First-principles data

intermediate in the aqueous cleavage of the Si-O bond of Si(OH)2-O in the ring Si(OH)2O(SiH2O) (a cluster model of strained SiO2) by HF, 3 further explicit waters, etchant at 1 mol/L, associative path; at this point: adduct
functional: ωB97M-V/SMD//B3LYP-D4
WBI of the Si–O bond to the leaving group: 0.44
partial charge on the central Si from IAO population analysis: 1.91 e
IAO partial charge of the leaving oxygen atom: -1.00 e
Si–F Wiberg index for the newly created bond: 0.53

elementary step *AlH3Cl + *WOCl3 → *WHOCl3 + *AlH2Cl on the W(110) surface
functional: optB88-vdW//rev-vdW-DF2
remark: this method puts whole depositions too far uphill
ΔE_rxn (species adsorbed separately): 0.55 eV

noncrystalline HfO2 having OH at an areal density of 6.7 per nm², plus the surface species produced by Ru(dmbd)(CO)3 → Ru(dmbd)(CO)2* + CO, reaction Ru(dmbd)(CO)2* + H2 → RuH(CO)2(dmbd·H)* (and then RuC8H12O2 leaves to the gas), lateral cell area: 1.19 nm²
functional: ωB97M-V//r²SCAN+rVV10
remark: not checked against measurements; one patch of a glass that a learned potential made; the precursor's own reaction is doubtful
reaction energy before product desorption, relative to the separated reactants, with the surface annealed: -0.42 eV
ΔE_rxn (separated reactants → separated products, surface annealed): 0.57 eV
by-product desorption energy: 0.99 eV

ZnGaInO₄ [P2/m, #10], Tc at the Ga position, Ga and Zn ordered in rows, charge +3, spin 1/2, about Cs symmetry, nucleus: Zn with 4 O at 1.91 to 2.07 Å, 3.34 Å from the atom with the most spin, mean of 2 alike
functional: HSE
remark: the isotropic part lacks core polarization
smallest-magnitude principal value of the ⁶⁷Zn hyperfine tensor: 1.33 MHz
zinc-67 hyperfine interaction along the principal axis of intermediate coupling strength: 1.41 MHz
principal component of A(⁶⁷Zn) with the largest absolute value: 1.79 MHz

SiH2Cl2 adsorbed on Ru(0001), with a full layer of H in fcc hollows, coverage 0.99 per nm², intact
functional: r²SCAN+rVV10
d_min(Cl_ads···Ru_surf), nonbonded: 3.90 angstrom
largest Δr(Si–Cl) upon adsorption: 0.003 angstrom
largest Δr(Si–H) upon adsorption: 0.002 angstrom

ZnEt2 adsorbed on bare TiN(100), 0.56 intact molecules per nm²
functional: r²SCAN+rVV10
net Bader charge of the adsorbate: -0.18 e
adsorbate-induced work function change: 0.19 eV

a Si dangling bond (backed by two Si and one O) near the interface of HfO2/SiO2 on Si(001), 0.6 Å into the Si from interface 1, the upper (001) face of Si against SiO2, total charge 0, reaction: Si• + NH3 → Si-NH2 + H
functional: r²SCAN
remark: one path at one site in one model; the bonds that change differ from those named; the released atom ends up bonded, not free; may include a change elsewhere in the stack; the products have a lower arrangement; not checked against measurements
reverse barrier: 0.86 eV

amorphous mixed oxide of indium, gallium and zinc in the atomic proportions 2:1:1, Ga atom (bonded to 4 O; 3.17 Å from the defect) at interstitial H (charge -1; as H on metal; nearest metals Ga at 1.8 Å, In at 2.0 Å, Zn at 2.5 Å, In at 3.1 Å and Ga at 3.2 Å)
functional: HSE06 on r²SCAN geometries
remark: such values missed their lab check; a learned potential made the glass; usually not the lowest form at this charge
⁷¹Ga quadrupole coupling C_Q (eQV_zz/h): 20.7 MHz

Li/Hf co-substituted wurtzite GaN with cation-site fractions of 2.08% Li and 4.17% Hf, fully relaxed, single Ga45Hf2LiN48 SQS
functional: r²SCAN+rVV10
remark: not checked against measurements
k_t²: 2.4 %

H-covered 4H-SiC(0001) with bilayer steps, reaction CH4(g) + H* → CH3* + H2(g) (exchange with a surface group; the two bonds swap partners) at a surface C atom at a step's edge, 2.62 nm² cell
functional: rev-vdW-DF2//r²SCAN+rVV10
remark: not checked against measurements
adsorption energy prior to reaction, negative for binding: -0.14 eV
E(separated products) − E(separated reactants): 1.10 eV

HCl on amorphous Al2O3 with 7.2 OH/nm², 0.90 intact molecules per nm²
functional: RPA+rSE@PBEsol//r²SCAN+rVV10
remark: not checked against measurements; one small patch, and a learned potential made the glass; the surface is metastable, as it has a lower form; at best metastable, as a reacted form is lower in r2SCAN+rVV10
adsorption energy (negative if bound): -0.45 eV

O interstitial in a stack of amorphous ZrO2 between two TiN(001) electrodes, 1.9 Å from the outermost atomic plane of the electrode at interface 1, 8.6×10¹³ cm⁻²
functional: LAK
remark: one site in one model; includes another atom's leaving its site; includes a wider rearrangement of the stack; the oxide holds a little charge at the Fermi level; only its sign was checked against measurements
electron barrier shift (positive for an increase in effective work function): 0.08 eV

gas-phase reaction CH3OH → CH3 + OH
functional: rev-vdW-DF2//PBE0-D3(BJ)
enthalpy of reaction at 298 K: 395.2 kJ/mol

one hafnium atom on an unsupported, defect-free hexagonal bilayer of SiO2, in the ground-state configuration
functional: r²SCAN+rVV10
remark: a lower state that displaces an atom of the sheet isn't counted
distance from the sheet's mid-plane: 2.61 angstrom
q_Bader(Hf): 1.33 e
Hf magnetic moment (Hirshfeld): 1.59 Bohr magnetons
net spin magnetization: 2 Bohr magnetons
distance of closest approach between Hf and O atoms: 1.93 angstrom
distance of closest approach between Hf and Si atoms: 2.65 angstrom

MgO(111) after surface hydroxylation, with 13.1 OH/nm² in bridging positions, Cl atom (bonded to Si; accepting 2 H bonds from O; one of 2 alike) of intact adsorbed SiCl4, surface concentration Γ = 1.09 nm⁻²
functional: HSE06 ΔSCF on r²SCAN+rVV10 geometries
remark: its lab check passed, but had no case like this; a bond of the surface opens
Cl 2p3/2 core-electron binding energy (CEBE) from the adsorbate-free substrate's vacuum level on a scale anchored to one measured line: 201.37 eV

SiO2 on Si(111) (model 2), Si dangling bond (backed by three Si, a centre of the Pb family) near the interface, 1.1 Å into the Si from interface 2
functional: HSE
remark: one site in one model; shallow levels aren't counted
preferred charge state for a Fermi level at the Si valence-band edge: 1 e
stable charge state at the Si CBM: -1 e

bare Ru(0001) against SiOCH (modelled by methylated amorphous SiO2 with 2.8 Si-CH3 and 1.4 OH per nm²), initial uptake of (1,3-cyclohexadiene)(p-cymene)ruthenium after the inhibitor aniline (100 Pa; a layer with a one-molecule gap in each cell wherever it stays), precursor gas at 10 Pa
functional: transition-state theory on optB88-vdW//r²SCAN+rVV10 (no better than guessing on published processes)
remark: r2SCAN+rVV10 missed its lab check on sticking probabilities; first steps on ideal surfaces, not a film's selectivity; one patch of a glass that a learned potential made; the limits are for a further step that takes 1 s or no time; the slab may have a lower form; this approach missed its lab check on selectivity; uptake on Ru(0001) may be too high; uptake on SiOCH is rough
lower bound on the uptake rate on Ru(0001) relative to that on SiOCH at 150 °C, as log10: 5.0
lower bound on the uptake rate on Ru(0001) relative to that on SiOCH at 250 °C, as log10: 5.4
lower bound on the uptake rate on Ru(0001) relative to that on SiOCH at 350 °C, as log10: 5.7
orders of magnitude by which uptake on Ru(0001) is faster than on SiOCH at 150 °C, upper limit: 10.7
orders of magnitude by which uptake on Ru(0001) is faster than on SiOCH at 250 °C, upper limit: 12.5
orders of magnitude by which uptake on Ru(0001) is faster than on SiOCH at 350 °C, upper limit: 13.7

amorphous GaZnO_x (Ga/Zn = 1/2), O atom (bonded to 1 Ga and 3 Zn; 3.66 Å from the defect) at interstitial H (charge -1; as H on metal; nearest metals Zn at 1.6 Å, Zn at 1.6 Å, Zn at 2.6 Å, Zn at 2.8 Å and Zn at 3.5 Å)
functional: LAK on r²SCAN geometries
remark: such values missed their lab check; a learned potential made the glass; usually not the lowest form at this charge; includes a lasting rearrangement of the glass
¹⁷O quadrupole coupling C_Q (eQV_zz/h): -1.74 MHz

aqueous reaction with reactants NH2OH and Si(OH)3(CH2SiH3) and products SiH3(CH3) and Si(OH)3(ONH2), undissociated solutes at 1 mol L⁻¹ in pure water, no explicit solvent molecules
functional: PBE0-D3(BJ)/SMD//B3LYP-D4
remark: checked against only a few measurements
ΔrG(25 °C): -74.6 kJ/mol

reaction H2* + O* → OH* + H* on Si-terminated hexagonal MoSi2(10-11)
functional: optB88-vdW//rev-vdW-DF2
remark: not checked against measurements
ΔE_rxn (species adsorbed separately): -0.47 eV

8-formula-unit BaTiO3 perovskite supercell with 7 Ca substituted for Ba, one quasi-random cell, stress-free, space group Pm
functional: GGA-PBEsol
remark: not checked against measurements
computed VBM–CBM gap: 2.5 eV

the gas-phase dissociation GaMe2(tBu)⁻ → GaMe(tBu)⁻ + CH3
functional: ωB97M-V//ωB97X-D3(BJ)
remark: not checked against measurements; the ion is at best metastable
dissociation energy at 0 K: 2.07 eV

gaseous Ru(CO)3(N2), name: tricarbonyl(dinitrogen)ruthenium
functional: ωB97M-V//ωB97X-D3(BJ)
proportion of Ru 4d character in the vertically ionised molecular orbital: 78 %
proportion of Ru 5s character in the vertically ionised molecular orbital: 10 %
proportion of C 2p character in the vertically ionised molecular orbital: 6 %
proportion of O 2p character in the vertically ionised molecular orbital: 5 %
RMS radius of the orbital vacated by vertical ionization: 1.4 angstrom

Ge (Fd-3m) with Al on 1.85% of the Ge sites (8.1×10²⁰ cm⁻³), periodic array of neutral dopants, at the undoped r2SCAN lattice, no spin-orbit coupling, conduction band edge taken at L
functional: HSE06 on r²SCAN geometries
remark: not checked against measurements
EV(doped) − EV(undoped) with the host cores aligned: 0.118 eV
valence-band-edge spectral weight after doping: 97 %
projection of the VBM state onto Al: 1.7 %
shift of the conduction band minimum on doping, referenced to the host atomic cores: 0.075 eV
spectral weight retained by the conduction band edge: 97 %
percentage contribution of aluminum to the conduction band minimum (CBM): 0.6 %

germanium [Fd-3m], cleavage along a (111) plane decorated with H interstitials, H coverage 3.58 atoms nm⁻² or 1 per 2 primitive 1×1 cells, no net cell charge, cleavage through a 2.46 Å interlayer gap
functional: r²SCAN
decohesion stress at 0.25 Å opening without atomic relaxation: 8.26 GPa
decohesion stress at 0.45 Å opening without atomic relaxation: 9.28 GPa
decohesion stress at 0.65 Å opening without atomic relaxation: 8.73 GPa
decohesion stress at 0.9 Å opening without atomic relaxation: 7.59 GPa
decohesion stress at 1.4 Å opening without atomic relaxation: 4.46 GPa
decohesion stress at 2.2 Å opening without atomic relaxation: 1.03 GPa

TiRuSi [Pnma], r2SCAN structure, axes b < a < c
functional: HSE
remark: its Fermi surface is small, so slight doping could change this greatly
ρ₀λ product along a (constant mean free path approximation): 288 ×10⁻¹⁶ Ω m²
ρ₀λ product along b (constant mean free path approximation): 198 ×10⁻¹⁶ Ω m²
resistivity–mean free path product for transport along c, constant-λ approximation: 158 ×10⁻¹⁶ Ω m²
ratio λ/⟨σ⟩ of mean free path to direction-averaged conductivity (constant λ): 202 ×10⁻¹⁶ Ω m²

isolated neutral P–V diatomic system, lowest state identified, spin-unrestricted SCF
functional: scalar-relativistic r²SCAN
number of spin-up minus spin-down electrons with the atoms 0.45 Å apart: 0.00
number of spin-up minus spin-down electrons with the atoms 0.5 Å apart: 0.00
number of spin-up minus spin-down electrons with the atoms 0.7 Å apart: 4
number of spin-up minus spin-down electrons with the atoms 0.8 Å apart: 2
number of spin-up minus spin-down electrons with the atoms 0.9 Å apart: 4
number of spin-up minus spin-down electrons with the atoms 1 Å apart: 4

Mo(110)/TaN/Mo(110) heterostructure with bcc Mo and a melt-and-quench TaN layer of about 5 Å, lowest-energy of 3 small samples, layers listed bottom to top, close-packed rows parallel
functional: r²SCAN
remark: this method missed its lab check; a learned potential made the glass; the film has reacted with the leads; it has moments that may be an artifact
lowest unrelaxed work of separation among the cuts: 5.84 J/m²
relaxed work of separation at the weakest unrelaxed cut: 4.58 J/m²
rigid W_sep of the interface between lower Mo and TaN: 6.41 J/m²
rigid W_sep of the interface between TaN and upper Mo: 5.84 J/m²

SiHCl3 adsorbed on hydroxylated monoclinic ZrO2(-111), with 4.5 bridging OH per nm², coverage 0.75 per nm², intact
functional: r²SCAN+rVV10
remark: at best metastable, as a reacted form is lower in r2SCAN+rVV10; a bond of the surface opens
net Bader charge of the adsorbate: 0.09 e
adsorption-induced vacuum level shift: 1.01 eV

amorphous In-Ga-Zn oxide (In:Ga:Zn = 4:2:3), In atom (bonded to 6 O; 3.69 Å from the defect) at an O vacancy (charge +2; the missing O was bonded to 2 In and 1 Ga; nearest metals In at 2.3 Å, In at 2.3 Å, Ga at 2.4 Å, Zn at 2.6 Å and Zn at 3.4 Å)
functional: r²SCAN
remark: not checked against measurements; a learned potential made the glass; without the cell's charged background, about 0.2 eV higher per unit of positive charge; with the core hole its sign may differ
ΔEB(In 1s, initial state) with respect to the pristine-film In average: 0.23 eV
initial-state In 1s core-level binding energy shift relative to the same atom in the defect-free structure: 0.17 eV

amorphous mixed oxide of indium, gallium and zinc in the atomic proportions 5:1:6, Zn atom (bonded to 4 O; to 5 O without the defect; 2.42 Å from the defect) at an O vacancy (charge +2; the missing O was bonded to 1 In and 3 Zn; nearest metals Zn at 1.8 Å, Zn at 2.4 Å, Zn at 2.5 Å, Zn at 2.9 Å and In at 3.2 Å)
functional: r²SCAN
remark: such values missed their lab check; a learned potential made the glass
⁶⁷Zn quadrupolar coupling constant C_Q: 15.1 MHz
η (EFG): 0.56

amorphous InGaO_x (In/Ga = 3/1), In atom (neighbours O at 2.10, 2.10, 2.12, 2.17 and 2.21 Å; nearest metal In at 3.17 Å; 2.52 Å from the defect) at an O vacancy (charge +2; the missing O was bonded to 3 In and 1 Ga; nearest metals Ga at 1.9 Å, In at 2.3 Å, In at 2.5 Å, In at 2.5 Å and In at 3.4 Å)
functional: HSE06 on r²SCAN geometries
remark: such values missed their lab check, which had only other elements; a learned potential made the glass; includes a lasting rearrangement of the glass
¹¹⁵In quadrupole coupling C_Q (eQV_zz/h): 320 MHz
η (EFG): 0.47